Calculated properties

| Formula | System | Theory | Remark | ¹¹⁵In Fermi contact hyperfine coupling [MHz] | Smallest-magnitude principal value of the ¹¹⁵In hyperfine tensor [MHz] | Second-strongest principal hyperfine coupling to the indium-115 nucleus [MHz] | Strongest principal hyperfine coupling to the indium-115 nucleus [MHz] |
|---|---|---|---|---|---|---|---|
| low-density a-InGaZnO₄ model with ρ = 5.24 g·cm⁻³ | In atom (neighbours O at 2.07, 2.08, 2.09, 2.24 and 2.25 Å; nearest metal Zn at 3.13 Å; 4.28 Å from the defect) at an O vacancy holding one H (charge 0; as H on metal; the missing O was bonded to 2 In and 2 Zn; nearest metals In at 2.0 Å, Zn at 2.2 Å, Zn at 2.2 Å, In at 2.2 Å and Ga at 2.7 Å) | LAK on r2SCAN geometries | not checked against measurements; a learned potential made the glass; it may ionize in a larger cell; the isotropic part lacks core polarization; this form is never the stable one in HSE06 | 148 | 143 | 143 | 158 |